Computed values

| crystal | space group | case | theory | remark | result |
|---|---|---|---|---|---|
| alpha-cristobalite SiO2 (101) surface carrying 4.9 × 10¹⁴ single silanols/cm² | - | band of the rock of CH3 bonded to C (mixed with the twist of CH2 bonded to C and Zn; 2 modes per cell) at the reacting site after the step Hf-O-H* + ZnEt2 → Hf-O-ZnEt* + C2H6 (earlier: HfCl4 binds at O-H and loses Cl as HCl, then H2O replaces the grafted group's Cl with OH, releasing HCl (three times)), 1.6 nm² cell | r²SCAN+rVV10 | such values missed their lab check in r2SCAN+rVV10; the product may have lower forms | ω_harm (intensity-weighted mean) 948 1/cm; ν̃_harm with H replaced by ²H 696 1/cm |
| 4H-carborundum | P63mc | nearest-neighbor Ti_Si–C_i pair, 4H polytype, charge -1, Cs symmetry, local vibrational mode: the 3rd highest of 3, mostly of atoms other than the defect's C, in a phonon gap | HSE06 at r²SCAN's lattice | its lab check passed, but had no case like this | vibrational frequency in the harmonic approximation 677 1/cm |
| hydroxylated (-111) face of monoclinic-phase HfO2 with singly coordinated OH at 2.3 nm⁻² and bridging OH at 2.3 nm⁻² | - | band of the Hf-O stretch of OH bonded to two Hf (mixed with the antisymmetric Hf-O stretch of O bonded to four Hf; antisymmetric Hf-O stretch of O bonded to C and two Hf; one mode per cell) at the reacting site after the step O-H* + Hf(OMe)4 → O-Hf(OMe)3* + MeOH, 1.3 nm² cell | rev-vdW-DF2 | such values missed their lab check in r2SCAN+rVV10; the product may have lower forms; less sure, as it couples to atoms that were held | vibrational frequency in the harmonic approximation 493 1/cm |
| Ru(0001) + 1/4 ML O (hcp hollows, 2×2) | - | band of the symmetric C-H stretch of CH3 bonded to In (2 modes per cell) at the reacting site after the step InMe3 → InMe2* + Me*, 1.0 nm² cell | PBEsol | such values missed their lab check in r2SCAN+rVV10; another conformer than in r2SCAN+rVV10; the product may have lower forms | ω_harm (intensity-weighted mean) 2948 1/cm |
| β-Si3N4(0001) (NH2: 6.0 nm⁻², NH: 6.0 nm⁻²) | - | band of the Si-N stretch of NH2 bonded to Si (mixed with the motion of the slab's own bonds; 6 modes per cell) at the reacting site before the step N-H* + HfBr4 → N-HfBr3* + HBr, 1.5 nm² cell | rev-vdW-DF2 | such values missed their lab check in r2SCAN+rVV10 | ω_harm (intensity-weighted mean) 811 1/cm |
| zinc-blende gallium monoarsenide | F-43m | nearest-neighbor C_As–V_As pair, charge +2, Cs symmetry, local vibrational mode: the 2nd highest of 3 | HSE06 at r²SCAN's lattice | - | harmonic vibrational frequency (64-site supercell, single k-point) 590 1/cm |
| unpassivated Si(100) reconstructed into asymmetric dimers with p(2×2) periodicity | - | band of the Hf-Cl stretch of Cl bonded to Hf (the higher in wavenumber of 2 such; one mode per cell) at the reacting site before the step HfCl3* → HfCl2* + Cl* (earlier: HfCl4 dissociates at its bond to Cl), 1.2 nm² cell | r²SCAN+rVV10 | - | vibrational frequency in the harmonic approximation 392 1/cm |
| a-InGaZnO4 with 6.9 surface OH sites per nm² | - | band of the bend of OH bonded to Ga and In (the 4th highest in wavenumber of 4 such; one mode per cell) at the reacting site before the step O-H* + MoO2Cl2 → O-MoO2Cl* + HCl, 1.2 nm² cell | r²SCAN+rVV10 | such values missed their lab check in r2SCAN+rVV10; one small patch, and a learned potential made the glass; less sure, as it couples to atoms that were held | vibrational frequency in the harmonic approximation 392 1/cm; ν̃_harm with H replaced by ²H 316 1/cm |